* CsO<sub>8</sub>ScTe<sub>2</sub> [P-3m1], in the ScCsSe<sub>2</sub>O<sub>8</sub> lattice: DFT-r2SCAN (remark: doubtful) reciprocal of the direction-averaged inverse hole effective mass 2.949 m₀
* HfSn2S4Se2 [P-3m1]: r²SCAN+D3(BJ) theoretical energy gap 1.1 eV
* CuSe<sub>3</sub>SnSr [P2<sub>1</sub>/m]: DFT-PBEsol volume 25 Å^3/atom
* LuNb<sub>2</sub>ScSi<sub>2</sub> [Pmma]: DFT-HSE06 density of electronic states g(E) within roughly 0.4 eV on either side of the Fermi level 0.631 states/eV per atom